Calculated properties

1. SnMgP2O8 (No. 12): WC (remark: doubtful) hole eff. mass (directional harmonic avg.) 1.998 m0
2. cubic double perovskite MnSr2TeO6: HSE12 (remark: not the ground state; doubtful) hole eff. mass (directional harmonic avg.) 0.794 m0